Simulation summary

At the DFT (PBE) level, orthorhombic Ti2TaNbSi2Ge2 (Pmm2, no. 25) shows a density of states at the Fermi level of 0.503 states/eV per atom.
At the r2SCAN meta-GGA level, cubic perovskite BaRuO3 (Pm-3m, no. 221) shows a density of states at the Fermi level of 0.241 states/eV per atom, a spin polarisation near the Fermi level of -56.97 %, a shear modulus (Hill average) of 102.1 GPa, a Young's modulus (Hill average) of 255.8 GPa, an elastic constant C11 of 326.8 GPa and an elastic constant C12 of 94.87 GPa.
At the DFT-LDA level, 4H-Cu (P63/mmc, no. 194) shows a density of states at the Fermi level of 0.298 states/eV per atom and a mean Fermi velocity of 9.892 10⁵ m/s.
At the DFT (PBE) level, trigonal Ru3PtRh2 (P3m1, no. 156) ((0001) plane strained biaxially by -1%) shows a density of states at the Fermi level of 1.145 states/eV per atom.
At the r2SCAN meta-GGA level, orthorhombic Cu5AgSn2 (Pmm2, no. 25) shows a density of states at the Fermi level of 0.243 states/eV per atom.
At the DFT (PBE) level, trigonal FeMoPBi (P3m1, no. 156) shows a density of states at the Fermi level of 1.032 states/eV per atom, a mean Fermi velocity of 2.214 10⁵ m/s, a spin polarisation near the Fermi level of -46.76 % and a largest spin moment on one atom of 1.222 μB.
According to revPBE+D3(BJ), trigonal Ag2O (P-3m1, no. 164) (lattice fixed to that of Ag2F) has a density of states at the Fermi level of 1.035 states/eV per atom, a mean Fermi velocity of 1.949 10⁵ m/s, a shear modulus (Hill average) of 24.53 GPa, a Young's modulus (Hill average) of 66.14 GPa, an elastic constant C11 of 124.1 GPa and an elastic constant C12 of 63.00 GPa.
According to DFT-LDA, orthorhombic Ti2S3O (Amm2, no. 38) (uniaxial strain ∥ [010]: -1.6%) has a density of states at the Fermi level of 0.072 states/eV per atom and a uniaxial stress, positive in tension of -3.654 GPa.